First-principles data

| Compound | Symmetry | System | Functional | Remark | Result |
|---|---|---|---|---|---|
| YRh₂Ge₂(100) surface | I4/mmm | 8.2 Å slab | r2SCAN | - | average nearest-neighbor distance 2.532 angstrom; distance between the top and bottom atomic planes of the slab 6.502 angstrom; shortest interatomic contact 2.397 angstrom |
| LuSc₂N₃(101̄0) surface | P3̄m1 | 8.4 Å slab | PBEsol | - | average nearest-neighbor distance 2.080 angstrom; distance between the top and bottom atomic planes of the slab 6.904 angstrom; shortest interatomic contact 1.970 angstrom |
| MnNbSi2 | P21 | (001) surface, 9.5 Å film | PBEsol | - | average nearest-neighbor distance 2.375 angstrom; distance between the top and bottom atomic planes of the slab 8.042 angstrom; shortest interatomic contact 2.235 angstrom |
| ScIn₂Cu₃O₆(010) surface | C2/m | 4.9 Å slab | r2SCAN | - | average nearest-neighbor distance 1.874 angstrom; distance between the top and bottom atomic planes of the slab 3.115 angstrom; shortest interatomic contact 1.787 angstrom |
| SnPbO₂ | - | 2D form | PBEsol | - | average nearest-neighbor distance 2.236 angstrom; height difference Δz between the highest and lowest atoms 2.525 angstrom; unit-cell edge length a 5.458 angstrom; lattice constant b 5.475 angstrom; average bond length from Pb to its 4 closest atoms 2.335 angstrom; average bond length from Sn to its 4 closest atoms 2.203 angstrom |
| Pb₂ZrTiO₆(010) surface | Amm2 | 4.0 Å slab | PBEsol | - | average nearest-neighbor distance 1.979 angstrom; distance between the top and bottom atomic planes of the slab 3.617 angstrom; shortest interatomic contact 1.772 angstrom |
| Mo₂S₃Se | Cm | 2D form, 1-layer slab | PBE+D3(BJ) | - | average nearest-neighbor distance 2.421 angstrom; height difference Δz between the highest and lowest atoms 3.292 angstrom; unit-cell edge length a 3.184 angstrom; lattice constant b 5.508 angstrom |
| half-Heusler ScAuSn | F-43m | (110) surface, 4.6 Å film | PBE | - | average nearest-neighbor distance 2.729 angstrom; distance between the top and bottom atomic planes of the slab 2.575 angstrom; shortest interatomic contact 2.648 angstrom |
| alpha-CTa2 | P-3m1 | (11-20) surface, 4.6 Å film | PBEsol | - | average nearest-neighbor distance 2.099 angstrom; distance between the top and bottom atomic planes of the slab 3.006 angstrom; shortest interatomic contact 2.070 angstrom |
| MnFeNi₂(100) surface | I4̄m2 | 5.3 Å slab | PBE | - | average nearest-neighbor distance 2.459 angstrom; distance between the top and bottom atomic planes of the slab 3.687 angstrom; shortest interatomic contact 2.413 angstrom |
| fcc Cu(311) surface | - | 10.7 Å slab | PBEsol | - | average nearest-neighbor distance 2.469 angstrom; distance between the top and bottom atomic planes of the slab 9.459 angstrom; shortest interatomic contact 2.438 angstrom |
| CdFeCl₄ | C2/m | 2D form, 2L | rev-vdW-DF2 | - | average nearest-neighbor distance 2.506 angstrom; height difference Δz between the highest and lowest atoms 8.700 angstrom; mean interlayer d-spacing 5.829 angstrom |
| Mn₃Ir | - | thin (0001)-oriented layer, ca. 8 Å thick, outermost manganese exchanged for magnesium | PBE | - | average nearest-neighbor distance 2.464 angstrom; height difference Δz between the highest and lowest atoms 7.015 angstrom; separation between a replacement atom and the closest atom in the rest of the thin film 2.668 angstrom |
| Co₃NiSi₂(010) surface | P2₁/m | 7.3 Å slab | LDA | - | average nearest-neighbor distance 2.256 angstrom; distance between the top and bottom atomic planes of the slab 5.637 angstrom; shortest interatomic contact 2.229 angstrom |
| tetragonal WO₃ | P4/nmm | - | PBEsol | doubtful | average nearest-neighbor distance 1.822 angstrom |
| 1T-HfS₂ | P3̄m1 | 2D form, 3L | r2SCAN+D3(BJ) | - | average nearest-neighbor distance 2.535 angstrom; height difference Δz between the highest and lowest atoms 14.63 angstrom; mean interlayer d-spacing 5.882 angstrom |
| MnFeB₂(100) surface | Pmn2₁ | 5.9 Å slab | PBEsol | - | average nearest-neighbor distance 1.913 angstrom; distance between the top and bottom atomic planes of the slab 4.437 angstrom; shortest interatomic contact 1.750 angstrom |
| 4H-SnSe2 | P63mc | sheet, 2 layers | PBE+D3(BJ) | - | average nearest-neighbor distance 2.730 angstrom; height difference Δz between the highest and lowest atoms 9.212 angstrom; mean interlayer d-spacing 6.014 angstrom |
| CdO | - | thin (110)-oriented layer, ca. 8 Å thick, outermost cadmium exchanged for mercury | PBEsol | - | average nearest-neighbor distance 2.301 angstrom; height difference Δz between the highest and lowest atoms 6.732 angstrom; separation between a replacement atom and the closest atom in the rest of the thin film 2.360 angstrom |
| wolframite NiWO₄(001) surface | - | 7.4 Å slab | PBEsol | - | average nearest-neighbor distance 1.851 angstrom; distance between the top and bottom atomic planes of the slab 6.549 angstrom; shortest interatomic contact 1.778 angstrom |
| NiFe(112̄0) surface | R3̄m | 5.0 Å slab | PBE | - | average nearest-neighbor distance 2.431 angstrom; distance between the top and bottom atomic planes of the slab 3.711 angstrom; shortest interatomic contact 2.405 angstrom |
| Na₂ClF(110) surface | P4/mmm | 10.6 Å slab | PBE | - | average nearest-neighbor distance 2.478 angstrom; distance between the top and bottom atomic planes of the slab 8.512 angstrom; shortest interatomic contact 2.273 angstrom |
| PtZnAl₄ | - | thin (100)-oriented layer, ca. 9 Å thick, outermost aluminum exchanged for indium | LDA | - | average nearest-neighbor distance 2.555 angstrom; height difference Δz between the highest and lowest atoms 8.569 angstrom; separation between a replacement atom and the closest atom in the rest of the thin film 2.724 angstrom |
| MgTiB₄(112̄0) surface | P6/mmm | 6.0 Å slab | LDA | - | average nearest-neighbor distance 1.891 angstrom; distance between the top and bottom atomic planes of the slab 4.857 angstrom; shortest interatomic contact 1.597 angstrom |
| HfTiC₂(010) surface | Pmmn | 9.1 Å slab | PBE | - | average nearest-neighbor distance 2.189 angstrom; distance between the top and bottom atomic planes of the slab 6.848 angstrom; shortest interatomic contact 2.113 angstrom |
| VSn₃S₈ | P3̄m1 | - | PBE+D3(BJ) | doubtful: the cell's symmetry or starting geometry may have kept it from a lower structure | average nearest-neighbor distance 2.477 angstrom |
| GeSiN₂O(010) surface | Cm | 6.0 Å slab | PBE | - | average nearest-neighbor distance 1.691 angstrom; distance between the top and bottom atomic planes of the slab 5.609 angstrom; shortest interatomic contact 1.633 angstrom |
| As₂S₃ | P2₁/c | 2D form, 2L | PBE+D3(BJ) | - | average nearest-neighbor distance 2.288 angstrom; height difference Δz between the highest and lowest atoms 7.572 angstrom; mean interlayer d-spacing 4.733 angstrom |
| NiCuAl₂(110) surface | P4/mmm | 8.3 Å slab | PBE | - | average nearest-neighbor distance 2.491 angstrom; distance between the top and bottom atomic planes of the slab 6.385 angstrom; shortest interatomic contact 2.411 angstrom |
| Hf2ZrMoPb2 | Immm | (001) surface, 15.1 Å film | PBEsol | - | average nearest-neighbor distance 2.907 angstrom; distance between the top and bottom atomic planes of the slab 12.67 angstrom; shortest interatomic contact 2.809 angstrom |
| WC-type MoP(112̄0) surface | - | 9.7 Å slab | PBE | - | average nearest-neighbor distance 2.428 angstrom; distance between the top and bottom atomic planes of the slab 8.405 angstrom; shortest interatomic contact 2.379 angstrom |
| ZrTiSiGe | P21/m | (010) surface, 5.6 Å film | PBEsol | - | average nearest-neighbor distance 2.533 angstrom; distance between the top and bottom atomic planes of the slab 4.082 angstrom; shortest interatomic contact 2.369 angstrom |